Formula  Symmetry  Theory  Remark  Result
TiPdSi  Pnma  r2SCAN with spin–orbit coupling  The undoped crystal's own electrons and holes change the coefficient by 10 μV/K or more up to 10²¹ per cm³ at 300 K, up to 10²¹ at 600 K and up to 10²¹ at 900 K, and the second set's often at heavier doping and lower temperature too. Those values hang on the overlap, and on giving electrons and holes the same relaxation time. HSE06 gives these bands no gap  number density of carriers of each sign without doping at room temperature 2e+20 cm^-3; number density of carriers of each sign without doping at 600 K 3.9e+20 cm^-3; number density of carriers of each sign without doping at 900 K 7.3e+20 cm^-3
BaB5O7F3  Cmc21  HSE06  -  high-frequency dielectric constant 2.28; index of refraction (n) 1.51; birefringence Δn 0.109; optical reflectivity at photon energies below Eg 0.041; electronic polarizability volume 13.6 Å³ per formula unit